Computed values

formula; system; theory; remark; configuration-coordinate difference ΔQ between the q = +1 and q = 0 equilibrium geometries [amu^½ Å]; maximum displacement of any atom between the q = +1 and q = 0 geometries [Å]
alpha-quartz SiO2; Sc_Si, net spin 2 μB at charge +1 and 1 μB at charge 0, in a metastable form at charge +1; DD-r2SCAN; the same atoms are lower as another defect; 1.96; 0.18